Simulation summary

La3Au3Sb4 in #220, (211)-oriented surface / r2SCAN / surface energy γ 0.90 J/m^2
Sc2CdO in #166, (10-14)-oriented surface / r2SCAN / surface energy γ 1.04 J/m^2
La16RhSi11 in #81, (110)-oriented surface / r2SCAN / surface energy γ 1.01 J/m^2
HoTiGe in #129, (001)-oriented surface / r2SCAN / surface energy γ 0.85 J/m^2
HfGe2F8 in #12, (201)-oriented surface / r2SCAN+rVV10 / surface energy γ 0.16 J/m^2
BiScS2 in P21/m, (101) surface / r2SCAN+rVV10 / surface energy γ 0.55 J/m^2
NaBiTe2 in #166, (10-17)-oriented surface / r2SCAN / surface energy γ 0.28 J/m^2
δ′-Ti2N, (001)-oriented surface / r2SCAN / surface energy γ 2.06 J/m^2
ScZrMnCo3 in #160, (01-12)-oriented surface / r2SCAN / surface energy γ 2.14 J/m^2
HfZr3 in #191, (20-21)-oriented surface / r2SCAN / surface energy γ 1.91 J/m^2
Ruddlesden-Popper Ba2PbO4 in #139, (110)-oriented surface / r2SCAN / surface energy γ 0.76 J/m^2
BaHgO2 in #166, (01-12)-oriented surface / r2SCAN / surface energy γ 0.30 J/m^2
Pd5Au7 in #12, (001)-oriented surface / RPBE / surface energy γ 0.72 J/m^2
Na2ZnNb(PO4)3 in #9, (10-1)-oriented surface / r2SCAN / surface energy γ 0.67 J/m^2
NbSe4 in #124, (100)-oriented surface / r2SCAN / surface energy γ 0.12 J/m^2
ScZr4N5 in #71, (105)-oriented surface / r2SCAN / surface energy γ 1.57 J/m^2